{"compound": "uncovered W(110) surface", "system": "reaction BCl3 → BCl2* + Cl* (dissociative adsorption), A = 1.13 nm² per surface cell", "method": "r²SCAN+rVV10", "remark": "this method missed its lab check on barriers", "activation barrier relative to the adsorbed state [eV]": 0.12, "transition-state energy relative to the separated reactants [eV]": -2.23, "reverse barrier height E_b,rev [eV]": 1.03}
{"compound": "monoclinic zirconium oxide", "space_group": "P21/c", "system": "Os on the Zr site (Os_Zr), M_tot = 1 μ_B at q = -3, M_tot = 0 μ_B at q = -4, metastable state at q = -3", "method": "DFT (r2SCAN)", "remark": "one charge is never the lowest (negative U); the host also self-traps holes; such values missed their lab check", "spectral width of the emission at T = 0 K (h⁺ capture, initial q = -4) [eV]": 0.49}
{"compound": "amorphous Al2O3 with 7.2 OH per 100 Å² of surface", "system": "reaction [C6H5N]H* + HfCl4 → [C6H5N]HfCl3* + HCl at a full inhibitor layer of aniline (bound by aniline + OH* → C6H6N* + H2O; 4.5 per nm²), less one molecule per cell,, 1.11 nm² slab cell, gas phase at 10 Pa", "method": "transition-state theory on optB88-vdW//r²SCAN+rVV10", "remark": "not checked against measurements; one patch of a glass that a learned potential made; the slab has a lower form; with estimated vibrations", "decadic logarithm of the rate coefficient in s⁻¹ for reaction out of the adsorbed state at 250 °C": -3.0}
{"compound": "β-ZrF4(100)", "system": "top Zr atom (originally bonded to 6 F) carrying 3 NMe2 (the surface has 3 F fewer), 1.54 nm² cell", "method": "r²SCAN+rVV10", "remark": "a state may be metastable", "atomic charge of Zr from Bader analysis [e]": 2.44, "total ligand charge by Bader partitioning [e]": -1.52, "outward displacement of the Zr atom [Å]": 1.91, "length of the shortest bond between Zr and a surface atom [Å]": 2.28, "number of bonds still linking the Zr atom to the surface": 3}
{"compound": "Nb3Al", "space_group": "Pm-3n", "system": "interstitial O", "method": "PBEsol + defect scattering theory", "remark": "not checked against measurements; the lattice has imaginary phonons in one or more functionals; may not be converged with the cell's size; may depend on the cell's size", "residual resistivity per atomic percent in the dilute limit [μΩ cm per at.%]": 53.0}
{"compound": "gaseous NBr3⁺", "system": "doublet, cation of: nitrogen tribromide", "method": "ωB97X-D3(BJ)", "Hirshfeld charge on N [e]": -0.03, "net charge on each Br atom from Hirshfeld population analysis [e]": 0.34, "Hirshfeld ρ_s(N)": 0.51, "Hirshfeld spin density on each bromine atom": 0.16}
{"compound": "a-InGaZnO4 (low density, 4.75 g/cc)", "system": "O atom (bonded to 2 In and 1 Ga; 3.16 Å from the defect) at interstitial H (charge +1; as a hydroxyl; nearest metals Zn at 2.4 Å, In at 2.5 Å, Zn at 2.6 Å, Ga at 3.3 Å and Ga at 3.7 Å)", "method": "DFT (r2SCAN)", "remark": "such values missed their lab check; a learned potential made the glass", "¹⁷O C_Q [MHz]": 4.97, "EFG asymmetry parameter η": 0.19}
{"compound": "copper dialuminide", "space_group": "I4/mcm", "system": "Ti-H pair (Ti on Al's site and interstitial H), modelled in a 96-site supercell of the θ phase", "method": "PBEsol on rescaled r²SCAN geometries", "remark": "not checked against measurements; the interaction reaches far, so further shells and periodic images may matter; only an order of magnitude, with no vibrational entropy", "common logarithm of the equilibrium pair formation constant at 100 °C (pairs over the product of unbound solutes, each normalised per host atom, at infinite dilution)": 4.0, "common logarithm of the equilibrium pair formation constant at 400 °C (pairs over the product of unbound solutes, each normalised per host atom, at infinite dilution)": 2.7}
{"compound": "amorphous In-Ga-Zn oxide (In:Ga:Zn = 4:2:3)", "system": "Zn atom (with a share of the trapped electrons; neighbours O at 1.95, 1.98 and 2.13 Å; nearest metal In at 2.72 Å; 1.77 Å from the defect) at an O vacancy (charge 0; the missing O was bonded to 3 In and 1 Zn; nearest metals Zn at 1.8 Å, In at 2.1 Å, In at 2.6 Å, In at 2.7 Å and Ga at 3.1 Å)", "method": "DFT (r2SCAN)", "remark": "such values missed their lab check; a learned potential made the glass", "zinc-67 quadrupolar coupling C_Q [MHz]": 17.6, "EFG asymmetry parameter η": 0.69}
{"compound": "Re at a Σ = 13 (510)[001] symmetric tilt GB in body-centred cubic Mo", "system": "one segregated atom for every 0.76 nm² of boundary", "method": "DFT (r2SCAN)", "remark": "not checked against measurements", "free-surface segregation energy, ΔE_seg^FS, relative to substitutional solute in bulk Mo, for the lowest-energy site on either fracture surface (negative = segregation favored) [eV]": -0.12}
{"compound": "clean (0001) surface of ruthenium", "system": "triethylaluminium adsorbed on a full inhibitor layer of aniline (bound by aniline → C6H6N* + ½ H2; 1.9 per nm²), A = 1.57 nm² per cell", "method": "rev-vdW-DF2//r²SCAN+rVV10", "remark": "not checked against measurements", "non-dissociative adsorption energy (negative if bound) [eV]": -1.59}
{"compound": "4H-silicon carbide", "system": "Mg on the Si site (Mg_Si), global-minimum configuration found for each charge state", "method": "DFT (r2SCAN)", "remark": "not checked against measurements", "lowest of the three principal elastic dipole components, charge -1, Fermi level pinned to the VBM (positive = lattice dilation) [eV]": 5.8, "intermediate principal double-force moment of the defect (elastic dipole, positive = expansive), charge -1, Fermi level at the top of the valence band [eV]": 11.9, "elastic dipole tensor, max. principal value (q = -1, E_F at VBM, > 0 for expansion) [eV]": 14.5}
{"compound": "gaseous MoHCl4", "method": "PBE0-D3(BJ)", "permanent electric dipole moment [D]": 0.12, "HOMO energy level [eV]": -7.23, "calculated HOMO–LUMO gap [eV]": 2.90, "zero-point correction [kJ mol⁻¹]": 34.4, "standard absolute molar entropy, 298 K [J/(mol K)]": 389, "harmonic wavenumber of the most intense infrared absorption [cm^-1]": 400}
{"compound": "HF-promoted aqueous Si–F hydrolysis in SiH2(SiH3)–F (a model cluster for Si after halogen etching)", "system": "with 3 extra explicit water molecules and 1 M etchant, via an associative route", "method": "ωB97M-V/C-PCM//B3LYP-D4", "remark": "this method missed its lab check; no saddle was found, so a constrained structure stands in for it", "G(TS1) − G(separated reactants) for Si–O formation at 25 °C [kJ mol⁻¹]": 44.5}
{"compound": "bare Si(100), with buckled dimers (p(2×2))", "system": "surface Si atom (bonded to 3 Si, and to Si of the adsorbate; 0.2 Å below the adsorbate-free surface's top heavy atom) beside reacted SiMe3(NHSiMe3) (split into C3H9Si (on Si) and C3H10NSi (on Si)), coverage 0.85 per nm²", "method": "PBEsol ΔSCF on r²SCAN+rVV10 geometries", "remark": "its lab check passed, but had no case like this; other products may be lower", "Si 2p3/2 binding energy (referenced to the vacuum level of the adsorbate-free surface, calibrated to one measured line) [eV]": 104.23, "ΔE_B(Si 2p3/2) relative to the substrate line [eV]": -0.11}
{"compound": "a-InGaZnO (In:Ga:Zn = 1:1:4)", "system": "In atom (bonded to 5 O; to 6 O without the defect; 2.59 Å from the defect) at interstitial H (charge +1; as a hydroxyl; nearest metals Ga at 2.4 Å, Zn at 2.6 Å, In at 2.6 Å, Ga at 3.1 Å and Ga at 3.5 Å)", "method": "DFT (r2SCAN)", "remark": "such values missed their lab check, which had only other elements; a learned potential made the glass", "¹¹⁵In nuclear quadrupole coupling constant (C_Q) [MHz]": -236, "EFG asymmetry parameter η": 0.53}
{"compound": "D022 Al3Ti(112) / 7.3 O atoms per nm² / D022 Al3Ti(112) junction", "system": "sequence from the lowest layer up, close-packed rows parallel, top and bottom leads aligned", "method": "LDA + Landauer transport", "remark": "the same calculation in r2SCAN missed its lab check on sharp joins of pure metals; an idealized interface; its magnetic state is unsure; a lower structure may exist", "spin-up channel area-specific resistance [fΩ m²]": 3.48, "specific resistance for spin-down electrons [fΩ m²]": 3.48}
{"compound": "aqueous cleavage of the Si-O bond of SiF2-O in the ring SiF2O(SiH2O)4 (a cluster model of SiO2) by water", "system": "+3 explicit H2O, pure H2O, associative", "method": "B3LYP-D4/C-PCM", "remark": "this method missed its lab check", "ΔG at 25 °C from the lower to the upper of the two points defining the ωB97M-V barrier [kJ mol⁻¹]": 41.3}
{"compound": "methylated amorphous SiO2 with 2.8 Si-CH3/nm² and 1.4 OH/nm² (model of SiOCH)", "system": "(benzene)(1,3-cyclohexadiene)ruthenium adsorbed on a full inhibitor layer of bis(dimethylamino)dimethylsilane (bound by SiMe2(NMe2)2 + H* → SiC4H12N* + C2H7N; 0.7 per nm²), A = 1.45 nm² per cell", "method": "r²SCAN+rVV10", "remark": "not checked against measurements; one patch of a glass that a learned potential made; the slab may have a lower form", "non-dissociative adsorption energy (negative if bound) [eV]": -0.67}
{"compound": "β-Si3N4(0001) with 6.0 NH2/nm² and 6.0 NH/nm²", "system": "band of the N-H stretch of hydrogen-bonded NH2 bonded to Si (one mode per cell) at the reacting site after the step N-H* + Hf(NEtMe)4 → N-Hf(NEtMe)3* + HNEtMe, in-plane cell area of 1.5 nm²", "method": "DFT-PBEsol", "remark": "the product may have lower forms", "average length of the stretching bonds [Å]": 1.033}
{"compound": "adsorbed SiClI on the silicon-terminated (210) surface of HfSi (indexed with b < c < a)", "method": "RPBE//rev-vdW-DF2", "remark": "the same calculation in rev-vdW-DF2 missed its lab check", "E_f (vs. HCl(g), SiH4(g), HI(g), H2(g)) [eV]": -1.94}
{"compound": "electron-impact ion-pair formation from gas-phase GaFBr giving GaBr⁺ and F⁻", "method": "ωB97M-V//ωB97X-D3(BJ)", "remark": "not checked against measurements", "minimum energy thermochemically required for the reaction at 0 K [eV]": 9.35}
{"compound": "gaseous TiH3(SH)", "system": "name: trihydrido(sulfanyl)titanium", "method": "ωB97M-V//ωB97X-D3(BJ)", "remark": "not checked against measurements", "ionization energy without geometry relaxation [eV]": 10.49, "adiabatic IP (cation undergoes rearrangement) [eV]": 7.51, "vertical electron affinity EA_v [eV]": 1.55, "adiabatic electron affinity [eV]": 2.03, "anion VDE [eV]": 2.30}
{"compound": "titanium disilicide", "space_group": "Fddd", "system": "interstitial O (O_i) diffusion, a < b < c", "method": "DFT (r2SCAN)", "remark": "not checked against measurements; reaching this path from the most stable site may cost more", "E_m in the (010) plane (w/o ZPE) [eV]": 0.54, "ZPE-corrected diffusion barrier in the (010) plane [eV]": 0.52}
{"compound": "second transition state for cleavage of the Si–N bond in the SiCN cluster model Si(CH3)3-NHSiH3 by OH⁻ in water", "system": "3 further explicit waters, etchant at 1 mol/L, associative path; at this point: Si-N breaks and H transfer", "method": "B3LYP-D4/C-PCM", "Si-N bond distance (bond to the leaving group) [Å]": 2.130, "abs(ν_imag) [cm^-1]": 1086}
{"compound": "copper", "space_group": "Fm-3m", "system": "Sb on Cu's site at the 1/2⟨110⟩ 60° dislocation, slip vector 1/2⟨110⟩ on (111), line sense along ⟨110⟩, one defect per 7.6 Å of dislocation length", "method": "r²SCAN on PBEsol geometries", "remark": "this method missed its lab check", "defect–dislocation binding energy, positive for attraction [eV]": 0.47}
{"compound": "wz-Al0.75Sc0.25N with a cation-site B concentration of 2.08%", "system": "zero stress, one Al35Sc12BN48 special quasirandom structure (SQS), single-domain", "method": "hybrid DFT (HSE06)", "remark": "not checked against measurements", "piezoelectric tensor component e33 [C/m2]": 2.29, "piezoelectric tensor component e31 [C/m2]": -0.71, "piezoelectric tensor component e15 [C/m2]": -0.23, "effective piezoelectric stress coefficient e31,f of a clamped film [C/m2]": -1.94}
{"compound": "gas-phase reaction BiMe → Bi + Me", "method": "ωB97M-V//PBE0-D3(BJ)", "remark": "not checked against measurements", "bond strength as the dissociation enthalpy at T = 298 K [kJ mol⁻¹]": 170.1, "Gibbs free energy of reaction at 298 K and 1 bar [kJ mol⁻¹]": 137, "Gibbs free energy of reaction at 500 K and 1 bar [kJ mol⁻¹]": 115, "Gibbs free energy of reaction at 700 K and 1 bar [kJ mol⁻¹]": 92}
{"compound": "transition state in the aqueous cleavage of the Ga-O bond of [Ga(OH)3-OSi(OH)3]⁻ (a cluster model of a silicate of Ga) by water", "system": "3 further explicit waters, in pure water, hydrolysis; at this point: Ga-O breaks", "method": "B3LYP-D4/C-PCM", "Ga-O bond distance (bond to the leaving group) [Å]": 2.658, "abs(ν_imag) [cm^-1]": 99}
{"compound": "gas-phase reaction TiCp(OiPr)3 → TiCp(OiPr)2 + OiPr", "method": "a collision-limit estimate on ωB97M(2)//PBE0-D3(BJ)", "remark": "not checked against measurements", "log10 of an upper bound on the high-pressure rate constant in s⁻¹ at 200 °C": -21.0, "log10 of an upper bound on the high-pressure rate constant in s⁻¹ at 300 °C": -13.8, "log10 of an upper bound on the high-pressure rate constant in s⁻¹ at 400 °C": -8.7}
{"compound": "titanium", "space_group": "P63/mmc", "system": "randomly placed interstitial B atoms, concentration of 3.1 per 100 host sites", "method": "DFT-PBEsol", "typical B–B nearest-neighbor distance [Å]": 4.58, "typical nearest-neighbor distance from B to Ti [Å]": 2.14, "typical Ti–Ti nearest-neighbor distance [Å]": 2.81}
{"compound": "IrF6 adsorbed on Ir(211) precovered with 3.7 Al per nm²", "system": "1.09 nm² cell", "method": "rev-vdW-DF2", "remark": "the surface itself rearranges; it may split as it lands", "net adsorbate charge (Bader partitioning of the electron density) [e]": -2.42, "work function change upon adsorption, ΔΦ [eV]": 1.50, "largest harmonic frequency of the adsorbed species [cm^-1]": 622}